First-principles data

- Al2 Hf6 N1 [No. 225]: r2SCAN lattice parameter a 8.740 Å
- AuCuSeS3 [P21/m], Ga substituting for Se, 12.5% Ga: r2SCAN (remark: doubtful: the moment doesn't fit the electron count, so bands are partly filled on this k-mesh) total spin moment ms of the cell 0.500 μ_B, largest on-site spin moment 0.069 μ_B